Formula & Space group & Case & Functional & ΔE$_{f}$(q = 0) with the Fermi energy at the VBM [eV] & ΔE$_{f}$(q = -1) with the Fermi energy at the VBM [eV] \\
\hline
copper(I) tetrathiomolybdate & #111 & substitutional Ta on the Mo site ($\mathrm{Ta_{Mo}}$), in the growth that favours it most & r2SCAN+rVV10 with HSE06 band edges & 0.45 & 1.20 \\